First-principles data

Within DFT-r2SCAN, Mn2Co2Al7 (C2/m, No. 12) is found to have an E_f of -0.31 eV per atom. AlW5 (C2/m, No. 12) was studied in DFT-PBEsol, where its bulk elastic modulus equals 273 GPa.